First-principles data

* gaseous IrCl3, 10 Pa in a N$_2$ background of 100 Pa: unimolecular rate theory on r2SCAN-D4//PBE0-D3(BJ) (remark: the same calculation in ωB97M-V missed its lab check on main-group rates; the vapour is mostly oligomers, which may decompose faster; faster routes may be missing; spin-orbit coupling is treated only roughly) decadic logarithm of the maximum total rate of single-step unimolecular decomposition via monomers in s⁻¹ at 100 °C -32.4, decadic logarithm of the maximum total rate of single-step unimolecular decomposition via monomers in s⁻¹ at 200 °C -21.5, decadic logarithm of the maximum total rate of single-step unimolecular decomposition via monomers in s⁻¹ at 300 °C -14.4, decadic logarithm of the maximum total rate of single-step unimolecular decomposition via monomers in s⁻¹ at 400 °C -9.6, temperature at which an upper bound on the total one-step unimolecular decomposition rate by way of monomers reaches 0.01 s⁻¹ 720 °C